First-principles data

Formula, Space group, Case, Method, Result
TiNi3, P21/m, -, DFT-r2SCAN, theoretical density 8.093 g cm⁻³; average distance from each atom to its closest neighbor 2.487 Å; a 4.436 Å; b 5.050 Å; lattice constant c 8.349 Å; angle β between the conventional lattice vectors a and c 100.6 degrees
NaBa2Fe2N3, C2/c, -, DFT-HSE06, theoretical density 5.054 g cm⁻³; average distance from each atom to its closest neighbor 2.156 Å; a 6.847 Å; b 11.87 Å; lattice constant c 7.300 Å; avg. NN distance at the Na site (2 neighbors) 2.402 Å
WTiSSe2Te, P3m1, -, rev-vdW-DF2, theoretical density 7.040 g cm⁻³; average distance from each atom to its closest neighbor 2.576 Å; a 3.406 Å; lattice constant c 25.79 Å; avg. NN distance at the Ti site (6 neighbors) 2.510 Å
TiCoNiAl, P42/mmc, -, DFT-PBEsol, theoretical density 6.562 g cm⁻³; average distance from each atom to its closest neighbor 2.511 Å
Mg3WNi12, P4/mmm, -, DFT-r2SCAN, theoretical density 8.533 g cm⁻³; average distance from each atom to its closest neighbor 2.528 Å; a 3.605 Å; lattice constant c 14.39 Å; avg. NN distance at the Ni site (12 neighbors) 2.548 Å
La3Ru2Ga3, C2/m, -, DFT-r2SCAN, theoretical density 7.324 g cm⁻³; average distance from each atom to its closest neighbor 2.748 Å; a 16.17 Å; b 4.592 Å; lattice constant c 5.107 Å; angle β between the conventional lattice vectors a and c 98.05 degrees
CaCuBi, Pnma, -, DFT-PBEsol, theoretical density 7.513 g cm⁻³; average distance from each atom to its closest neighbor 2.837 Å; a 7.597 Å; b 4.621 Å; lattice constant c 7.872 Å; shortest Bi nearest-neighbor distance 2.701 Å
Mg2InBi5, I4/mmm, -, DFT-PBEsol, theoretical density 8.947 g cm⁻³; average distance from each atom to its closest neighbor 3.391 Å; a 6.899 Å; lattice constant c 9.424 Å; avg. NN distance at the Mg site (12 neighbors) 3.411 Å
Pt5NiAg4, P4/mmm, -, DFT-PBEsol, theoretical density 16.09 g cm⁻³; average distance from each atom to its closest neighbor 2.693 Å; a 2.744 Å; lattice constant c 20.08 Å; avg. NN distance at the Ag site (12 neighbors) 2.815 Å
La2Ir, R-3m, -, DFT-PBEsol, theoretical density 8.657 g cm⁻³; average distance from each atom to its closest neighbor 2.858 Å; a 4.311 Å; avg. NN distance at the Ir site (6 neighbors) 2.858 Å
Ga5As2Bi3, I-4m2, -, DFT-r2SCAN, theoretical density 6.662 g cm⁻³; average distance from each atom to its closest neighbor 2.615 Å; a 4.296 Å; lattice constant c 30.39 Å; avg. NN distance at the Bi site (4 neighbors) 2.705 Å
CsKTl2Se4, I422, I422 order with 33% unlike pairs, DFT-HSE06, theoretical density 5.671 g cm⁻³; average distance from each atom to its closest neighbor 2.913 Å; a 8.513 Å; lattice constant c 21.74 Å